First-principles data

HSE predicts that Cu2CdGeSe3S (Cm, monoclinic) has a calculated band gap of 1.08 eV.
HSE predicts that RbSn3As3 (Pnma) has a formation energy of -0.28 eV/atom.